the reaction SiCH3* → CH3* + Si* on Si-terminated hexagonal MoSi2(10-11)
functional: optB88-vdW//rev-vdW-DF2
remark: not checked against measurements
reaction energy (each species adsorbed separately): 0.12 eV

Ta(NH₃)Cl* → Ta(NH₂)Cl* + H* on the N-terminated ε-TaN(101̄1) surface
functional: rev-vdW-DF2
remark: this method puts whole depositions too far uphill
reaction energy (each species adsorbed separately): -1.57 eV

the reaction (Cp)* + O* → cyclo[CCHCHCHCH]* + OH* on W(110)
functional: rev-vdW-DF2
remark: not checked against measurements
reaction energy (each species adsorbed separately): 1.00 eV

OH-terminated amorphous HfO₂ (6.7 OH nm⁻²), reaction Hf(NEtMe)4 → HfC12H32N4(H)* (in which the surface's O-H bond parts, with what it took from the surface in brackets; Hf(NEtMe)4 = tetrakis(ethylmethylamido)hafnium) at a full inhibitor layer of (dimethylamino)trimethylsilane (bound by SiMe3(NMe2) + H* → SiC3H9* + C2H7N; 2.5 per nm²), 1.19 nm² cell
functional: optB88-vdW//r²SCAN+rVV10
remark: not checked against measurements; a product has no bond to the surface, and might desorb; one patch of a glass that a learned potential made
reaction energy (from the separated reactants to the adsorbed products): -0.96 eV

the reaction Ir(acac)(CO)2* → Ir(acac)(CO)* + CO* on Ir(211), acac: acetylacetonate
functional: RPBE//rev-vdW-DF2
remark: this method puts whole depositions too far uphill
reaction energy (each species adsorbed separately): -0.76 eV

fluorinated α-Al₂O₃(0001) with 15.3 F/nm², ligand transfer F* + HCOOH → HCOO* + HF, which hands HCOO to a top Al atom (originally bonded to 3 O and 3 F), 1.37 nm² cell
functional: RPBE//r²SCAN+rVV10
remark: not checked against measurements; the ligand ends on another atom
reaction energy (from the separated reactants to the separated products): 1.02 eV

amorphous SiO₂ with a surface Si-CH₃ density of 4.1 nm⁻², etch step (*O)2Si(CH3)2 + HCl(g) → (*O)SiCl(CH3)2 + *OH (HCl breaking the Si-O back bond), at the Si that starts bonded to O at 1.64, O at 1.65, C at 1.84 and C at 1.85 Å, whose 1.65 Å bond breaks, 1.45 nm² cell
functional: HSE06-D3(BJ)//r²SCAN+rVV10 with a ωB97M-V cluster correction
remark: not checked against measurements; may include the release of crowding strain; one patch of a glass that a learned potential made; one site of one small amorphous model
reaction energy (from the separated reactants to the product): 0.38 eV

dissociation of adsorbed SiH₂N(CH₃)₂ into adsorbed SiHN(CH₃)₂ and an adsorbed H atom on Si-terminated MnP-type RhSi(011) (axes b < a < c)
functional: RPBE//rev-vdW-DF2
remark: not checked against measurements
reaction energy (each species adsorbed separately): 0.02 eV

reaction Ru(C2H5)Cp(CO)2* → Ru(C2H4)Cp(CO)2* + H* on Ru(10-15)
functional: optB88-vdW//rev-vdW-DF2
remark: this method puts whole depositions too far uphill
reaction energy (each species adsorbed separately): -1.29 eV

reaction Al(EtCp)Cl2* → Al(EtCp)Cl* + Cl* on Al-terminated RuAl(100)
functional: rev-vdW-DF2
remark: this method puts whole depositions too far uphill
reaction energy (each species adsorbed separately): 0.39 eV

the reaction CCCC* → 2 C2* on Si-terminated IrSi(011) (axes b < a < c)
functional: rev-vdW-DF2
remark: not checked against measurements
reaction energy (each species adsorbed separately): 0.43 eV

the reaction cyclo[CH(O)CH2CHCHCHCH]* + O* → cyclo[CCH2CH(O)CHCHCH]* + OH* on Mo(110)
functional: rev-vdW-DF2
remark: not checked against measurements
reaction energy (each species adsorbed separately): 0.73 eV